DFT results

With r2SCAN+rVV10, we obtain for acetylacetone (enol) adsorbed on bare tetragonal SrTiO3(001), TiO2-ended (coverage 0.83 per nm², intact) (remark: the real surface's reconstruction is left out; at best metastable, as a reacted form is lower in r2SCAN+rVV10) a min. d(O–Ti), adsorbate O to surface Ti of 1.92 Å and a min. d(C–O), adsorbate C to surface O of 1.45 Å.